DFT results

With mBEEF, we obtain for a neutral Cr-on-Sc antisite in Sc2Cr2CSi2 [C2/m] (28-atom cell, from the pure elements) (remark: doubtful: it includes the strain energy of another functional's geometry) a defect formation energy of 2.52 eV. With optB86b-vdW, we obtain for a neutral vacancy on the Ir sublattice (site 2 of 2) in ordered Mg<sub>1.5</sub>Zn<sub>0.5</sub>IrSi [P3m1] (supercell size: 32 atoms, reference: pure elements) (remark: doubtful: it includes the strain energy of another functional's geometry) a defect formation energy of 3.52 eV. Calculations on a neutral vacancy on the Se sublattice (next to 3 In) in a sheet of indium selenide (InSe<sub>2</sub>) (supercell of 24 atoms, under indium-rich conditions) with LDA (remark: doubtful: it includes the strain energy of another functional's geometry) yield a defect formation energy of 1.32 eV. Calculations on a neutral Zr-on-Pt antisite (site 2 of 4) in ZrTi3Pt4Si4 [Pm] (24-atom cell, from the pure elements) with rev-vdW-DF2 (remark: doubtful: it includes the strain energy of another functional's geometry) yield a defect formation energy of 2.52 eV. Calculations on a neutral O interstitial in La4SbP2Se [P2/m] (32-atom cell, from the pure elements) with r2SCAN yield a defect formation energy of -3.56 eV. Calculations on a neutral vacancy on the Hf sublattice (site 2 of 2) in ordered Hf<sub>0.75</sub>Zr<sub>0.25</sub>O<sub>2</sub> [C2/m] (supercell size: 36 atoms, reference: pure elements) with PBEsol yield a defect formation energy of 17.67 eV. Calculations on a neutral Cu-on-Rh antisite defect (Cu_{Rh}) (4-fold site) in tetragonal Sc2Rh5CuB2 [P4/mbm] (pure-element reservoirs, 40-atom supercell) with PET-MAD-S 1.6 (machine-learned potential) yield a defect formation energy of 1.21 eV. Calculations on a neutral vacancy on the vanadium sublattice in scandium zinc vanadium oxide (ScZnVO<sub>4</sub>) [Imma] (supercell size: 28 atoms, reference: pure elements) with PBEsol yield a defect formation energy of 2.95 eV.